DFT results

When the band of the bend of OH bonded to Si (mixed with the rock of CH3 bonded to N; antisymmetric N-C stretch of CH3 bonded to N; the higher in wavenumber of 2 such; one mode per cell) at the reacting site before the step O-H* + O-SiMe2(NMe2)* → (O)2SiMe2* + HNMe2 (earlier: SiMe2(NMe2)2 binds at O-H and loses NMe2 as HNMe2) on amorphous SiO2 with 4.1 OH per nm² (1.5 nm² cell) is calculated with rev-vdW-DF2 (remark: not checked against measurements; one small patch, and a learned potential made the glass), the IR band intensity per simulation cell (electric field along the surface normal) is 4.8 km/mol.